Crystal & Space group & Case & Functional & Result \\
\hline
triclinic Al$_2$AgCuS$_2$Te$_2$ & P1 & P1 order with 58% unlike pairs & DFT-PBEsol & formation energy -0.49 eV/atom \\
NaLiSn2Cl6 & R3 & - & DFT-PBEsol & electron effective mass 1.17 m_e \\
monoclinic C$_2$H$_3$AgClN & P2$_1$/m & - & SG4 & electron effective mass 2.18 m_e \\
Hf5C4O & R-3m & - & DFT-HSE06 & volume 12.4 Å³/atom \\